Computed values

Ca<sub>3</sub>O<sub>8</sub>Ta<sub>2</sub> (C2/m, No. 12) by r2SCAN+D3(BJ)-ATM → direction-averaged hole mass m<sub>h</sub> (harmonic mean) 2.522 m0
AcAg2BSeS3 (P1) by DFT-PBEsol → direction-averaged hole mass m<sub>h</sub> (harmonic mean) 0.382 m0, modulus of rigidity (Hill average) 27.16 GPa, Hill Young's modulus E<sub>H</sub> 72.68 GPa, Γ-point frequency of the computational cell's topmost phonon branch 647.7 cm-1, mixing energy relative to AcAg<sub>2</sub>BS<sub>4</sub> and AcAg<sub>2</sub>BSe<sub>4</sub> in the I222 structure 4.019 meV/atom, Poisson's ratio (Hill) 0.338
As<sub>4</sub>CdGa<sub>2</sub>Ge (I-42m, No. 121) by DFT-r2SCAN → direction-averaged hole mass m<sub>h</sub> (harmonic mean) 0.087 m0
Cd<sub>2</sub>O<sub>6</sub>PY (R-3, No. 148) by MGGAC → direction-averaged hole mass m<sub>h</sub> (harmonic mean) 3.237 m0
BCuSSe (Cc, No. 9) by TASK → direction-averaged hole mass m<sub>h</sub> (harmonic mean) 0.399 m0
As<sub>2</sub>Ga<sub>6</sub>P<sub>3</sub>Sb (Pmm2, No. 25) by DFT-PBEsol → direction-averaged hole mass m<sub>h</sub> (harmonic mean) 0.129 m0, modulus of rigidity (Hill average) 44.48 GPa, Hill Young's modulus E<sub>H</sub> 110.8 GPa, Poisson's ratio (Hill) 0.246, empirical-model Hv 6.716 GPa
Cs2CdTe2 (Ibam) by DFT-PBEsol (remark: doubtful) → direction-averaged hole mass m<sub>h</sub> (harmonic mean) 1.146 m0
AsSSe<sub>2</sub>Zn (P-1, No. 2) by DFT (LDA) (remark: doubtful) → direction-averaged hole mass m<sub>h</sub> (harmonic mean) 0.644 m0
Na2YSbTe4 (P2/m) by r2SCAN+D3(BJ)-ATM → direction-averaged hole mass m<sub>h</sub> (harmonic mean) 0.326 m0
KLi2P (R3m) by DFT (LDA) → direction-averaged hole mass m<sub>h</sub> (harmonic mean) 0.574 m0
CsK2H6N3 (Cm) by revTPSS (remark: doubtful) → direction-averaged hole mass m<sub>h</sub> (harmonic mean) 1.649 m0
CaMgO<sub>8</sub>Y<sub>4</sub> (Amm2, No. 38) by r2SCAN+D3(BJ) (remark: doubtful) → direction-averaged hole mass m<sub>h</sub> (harmonic mean) 1.534 m0
BaK<sub>2</sub>Sb<sub>2</sub>Sr (P-4m2, No. 115) by DFT (LDA) → direction-averaged hole mass m<sub>h</sub> (harmonic mean) 0.999 m0
Al<sub>2</sub>As<sub>4</sub>BGa (P3m1, No. 156) by DFT-r2SCAN → direction-averaged hole mass m<sub>h</sub> (harmonic mean) 0.191 m0
Ir<sub>2</sub>Te<sub>4</sub>Zn (Fd-3m, No. 227) by DFT-PBEsol (remark: doubtful: two programs disagree under PBEsol) → direction-averaged hole mass m<sub>h</sub> (harmonic mean) 1.707 m0
Na<sub>3</sub>O<sub>3</sub>Y (Pm-3m, No. 221) by OFR2 → direction-averaged hole mass m<sub>h</sub> (harmonic mean) 0.718 m0
AlGaInN<sub>5</sub>Sc<sub>2</sub> (Cm, No. 8) by DFT (LDA) → direction-averaged hole mass m<sub>h</sub> (harmonic mean) 0.639 m0
Mg2SnGeAs4 (I-4) by DFT-PBEsol → direction-averaged hole mass m<sub>h</sub> (harmonic mean) 0.134 m0, modulus of rigidity (Hill average) 23.04 GPa, Hill Young's modulus E<sub>H</sub> 60.47 GPa, C<sub>11</sub> 76.37 GPa, C<sub>12</sub> 42.31 GPa
Pt2AsP3 (P21) by v2-sregTM → direction-averaged hole mass m<sub>h</sub> (harmonic mean) 0.213 m0
Se<sub>3</sub>SiZn (R-3, No. 148) by rVV10 → direction-averaged hole mass m<sub>h</sub> (harmonic mean) 0.340 m0, modulus of rigidity (Hill average) 16.71 GPa, Hill Young's modulus E<sub>H</sub> 44.33 GPa, C<sub>11</sub> 132.1 GPa, C<sub>12</sub> 52.70 GPa, C<sub>13</sub> 13.68 GPa
H<sub>2</sub>KPdRb (Cmcm, No. 63) by DFT (LDA) → direction-averaged hole mass m<sub>h</sub> (harmonic mean) 1.501 m0
BrClCsHgI (P2<sub>1</sub>/m, No. 11) by LAK → direction-averaged hole mass m<sub>h</sub> (harmonic mean) 1.522 m0
TaMnFeSn (F-43m) by SCAN → direction-averaged hole mass m<sub>h</sub> (harmonic mean) 0.512 m0
O<sub>6</sub>ScSr<sub>2</sub>Ta (R-3, No. 148) by r2SCAN+D3(BJ)-ATM → direction-averaged hole mass m<sub>h</sub> (harmonic mean) 3.273 m0